First-principles data

We ran DFT-r2SCAN on Zr5Sb3As (P6_3/mcm, hexagonal) and found that its averaged Zr self-IFC is 134 N/m, its averaged Sb self-IFC is 143 N/m and its averaged As self-IFC is 164 N/m.